Within DFT-LDA, the O_N defect (site 1 of 3) in yttrium scandium nitride YSc₄N₅ in R3̄m (1 out of 15) (remark: doubtful: it includes the strain energy of another functional's geometry) is found to have a substitutional energy of -3.25 eV.